| compound | symmetry | case | method | remark | result |
|---|---|---|---|---|---|
| the reaction Al(Me-amd)Cl* → AlCl* + Me-amd* on Al/Sc-terminated Al3Sc(111) | - | Me-amd: N,N'-dimethylacetamidinate | rev-vdW-DF2 | this method missed its lab check | energy barrier for the surface reaction from the adsorbed initial state 0.37 eV |
| Ca adatom on the Ca-terminated (010) surface of CrB-type CaSi | - | ideal cut, lowest-energy termination | PBEsol + transition-state theory with r²SCAN vibrations | the same calculation in r2SCAN missed its lab check on pure metals' adatoms | base-10 logarithm of the defect diffusion coefficient (cm²/s) across [001] at 300 °C -7.8; lg(δD) for surface mass transport, δD in cm³/s, T = 100 °C, across [001], stoichiometric crystal -40.8; lg(δD) for surface mass transport, δD in cm³/s, T = 300 °C, across [001], stoichiometric crystal -29.8; lg(δD) for surface mass transport, δD in cm³/s, T = 400 °C, across [001], stoichiometric crystal -26.7 |
| CH3NH2(ads) on IrSi(011) (b < a < c setting) with outermost Si layer | - | - | detailed balance with unit sticking on RPBE//rev-vdW-DF2 | the same calculation in rev-vdW-DF2 missed its lab check on binding energies | log10 k_des (s⁻¹) at 200 °C 7.9; log10 k_des (s⁻¹) at 300 °C 9.4; log10 k_des (s⁻¹) at 400 °C 10.4 |
| [ZrCl(OH)(H2O)6]2+ in water | - | dodecahedral, singlet | B3LYP-D4/C-PCM with no outer waters | - | internuclear distance between the most positively charged H and the O bonded to it 0.972 Å; zero-point energy (ZPE) 430.4 kJ mol⁻¹; zirconium coordination number (CN) 8 |
| BaIn2 | Imma | r2SCAN structure, axes a < b < c | r²SCAN + SOC | - | G/A (ballistic) across (001) 0.103 ×10¹⁵ S/m²; G/A (ballistic) across (100) 0.144 ×10¹⁵ S/m²; G/A (ballistic) across (010) 0.0927 ×10¹⁵ S/m²; G/A (ballistic) across (110) 0.137 ×10¹⁵ S/m²; G/A (ballistic) across (101) 0.140 ×10¹⁵ S/m²; G/A (ballistic) across (011) 0.104 ×10¹⁵ S/m² |
| ScSi (131) | Cmcm | outer planes as cut: Sc/Sc/Si2/Sc at depths of 0.0/1.4/1.7/2.1 Å, axes: 4.0 × 9.9 × 3.7 Å | RPBE//rev-vdW-DF2 | not checked against measurements | γ_surf (at mid-range chemical potentials) 1.8 J m-2 |
| gaseous TaO(NH2)3 | - | name: triamidooxotantalum | PBE0-D3(BJ)//ωB97X-D3(BJ) | not checked against measurements; the ion is at best metastable; a dipole-bound anion wouldn't show in this basis | adiabatic electron affinity Eea -0.36 eV |
| Ti⁺ + Cl + 2e⁻ channel of gas-phase TiCl electron ionization | - | - | ωB97M-V//ωB97X-D3(BJ) | not checked against measurements; unsure, as CCSD(T) disagrees | thermodynamic energy threshold E_thr at 0 K 10.93 eV |